Computed values

Calculations on the reaction Ru(tmm)(CO)3 → Ru(tmm)(CO)2* + CO (Ru(tmm)(CO)3 = tricarbonyl(trimethylenemethane)ruthenium) at a full inhibitor layer of pyridine (bound by pyridine → pyridine*; 1.9 per nm²) on amorphous RuO₂ film on Ru(0001) bearing 3.8 OH/nm² (model of the native oxide on Ru) (1.57 nm² supercell) with rev-vdW-DF2//r²SCAN+rVV10 (remark: not checked against measurements; its electronic state is in doubt; one patch of a glass that a learned potential made; the reference layer relaxed to a lower form) yield a ΔE, separated reactants → separated products of 0.85 eV.
With transition-state theory on HSE06-D3(BJ)//r²SCAN+rVV10, we obtain for Mo(CO)6 adsorbed on (101)-oriented α-cristobalite SiO₂ capped with 4.9 NH₂ per nm² of surface (1.63 nm² supercell) (remark: not checked against measurements; the slab has a lower form; the surface is metastable, as it has a lower form) a kB T² d ln k_des/dT for molecular desorption at 250 °C of 0.45 eV, a log10(k_des/s⁻¹) for molecular desorption at 150 °C of 11.2, a log10(k_des/s⁻¹) for molecular desorption at 250 °C of 12.3 and a log10(k_des/s⁻¹) for molecular desorption at 350 °C of 13.0.
With transition-state theory on optB88-vdW//r²SCAN+rVV10, we obtain for the reaction [C7H7N]H* + Ru(EtCp)2 → [C7H7N]Ru(EtCp)* + EtCpH (Ru(EtCp)2 = bis(ethylcyclopentadienyl)ruthenium) at a full inhibitor layer of p-toluidine (bound by toluidine → C7H8N* + ½ H2; 1.9 per nm²) on bare Ru(0001) slab (in-plane cell area 1.57 nm², pressure of the gas 10 Pa) (remark: not checked against measurements; with estimated vibrations) a log10(r_net / s⁻¹) per site at 150 °C, competing reactions neglected of -19.8, a log10(r_net / s⁻¹) per site at 250 °C, competing reactions neglected of -16.3 and a log10(r_net / s⁻¹) per site at 350 °C, competing reactions neglected of -13.9.
Calculations on MoO2Cl2 adsorbed on a full inhibitor layer of (dimethylamino)dimethyl(3,3,3-trifluoropropyl)silane (bound by SiMe2(C2H4CF3)(NMe2) + H* → SiC5H10F3* + C2H7N; 1.8 per nm²) on amorphous Al₂O₃ with 7.2×10¹⁴ OH/cm² (1.11 nm² supercell) with r²SCAN+rVV10 (remark: not checked against measurements; one patch of a glass that a learned potential made; the slab has a lower form) yield a molecular adsorption energy (negative if bound) of -0.45 eV.
With transition-state theory on optB88-vdW//r²SCAN+rVV10, we obtain for the reaction Si(OH)(OtBu)3 → Si(OH)(OtBu)2* + OtBu* (Si(OH)(OtBu)3 = tris(tert-butoxy)(hydroxy)silane) at a full inhibitor layer of (dimethylamino)trimethylsilane (bound by SiMe3(NMe2) → SiC5H14N* + ½ H2; 2.0 per nm²) on bare W(110) slab (in-plane cell area 1.48 nm², pressure of the gas 10 Pa) (remark: not checked against measurements; from a constrained structure, not a true saddle; the inhibitors move aside, over an unknown barrier; with estimated vibrations) a log10 of the rate constant from the adsorbed state in s⁻¹ at 250 °C of -56.1.
With transition-state theory on HSE06-D3(BJ)//r²SCAN+rVV10 (no better than guessing on published processes), we obtain for the initial uptake of MoOCl4 with no inhibitor on Si(100)-(2×1), with one Cl on each dimer atom versus amorphous SiO2 with 4.1 OH per nm² (precursor at 10 Pa) (remark: r2SCAN+rVV10 missed its lab check on sticking probabilities; first steps on ideal surfaces, not a film's selectivity; one patch of a glass that a learned potential made; the limits are for a further step that takes 1 s or no time; the slab has a lower form; this approach missed its lab check on selectivity; uptake on Cl-terminated Si may be too low) a lower limit on log10 of the uptake rate on Cl-terminated Si normalized to that on SiO₂ at 250 °C of -17.4, a lower limit on log10 of the uptake rate on Cl-terminated Si normalized to that on SiO₂ at 400 °C of -16.1, a lower limit on log10 of the uptake rate on Cl-terminated Si normalized to that on SiO₂ at 550 °C of -15.2, an upper limit of log10 selectivity (ratio of uptake rates) for Cl-terminated Si over SiO₂ at 250 °C of -10.6, an upper limit of log10 selectivity (ratio of uptake rates) for Cl-terminated Si over SiO₂ at 400 °C of -8.2 and an upper limit of log10 selectivity (ratio of uptake rates) for Cl-terminated Si over SiO₂ at 550 °C of -6.7.
With r²SCAN+rVV10, we obtain for H2O adsorbed on a full inhibitor layer of 3-hexyne (bound by hexyne + H* → C6H11*; 2.7 per nm²) on a-MoO₃ surface (4.1 OH nm⁻²) representing the native oxide of molybdenum (1.46 nm² supercell) (remark: one patch of a glass that a learned potential made) a Δμ per cell on adsorption (positive for positive end outward) of 0.06 e Å, an adsorption-energy ZPE correction of 0.12 eV and a harmonic entropy change of adsorption, ΔS_ads(250 °C, 1 bar) of -154 J/(mol K).
With ωB97M-V//r²SCAN+rVV10, we obtain for the reaction Cl* + Hf(NMe2)4 → NMe2* + HfCl(NMe2)3 (Hf(NMe2)4 = tetrakis(dimethylamido)hafnium) on (0001) surface of β-Si₃N₄ bearing 6.0 chlorine atoms and 6.0 NH groups per square nanometer (1.50 nm² supercell) (remark: not checked against measurements) an adsorbed-product state energy with respect to the isolated reactants of -1.58 eV, a ΔE, separated reactants → separated products of -0.94 eV and an E_des of the gaseous product of 0.64 eV.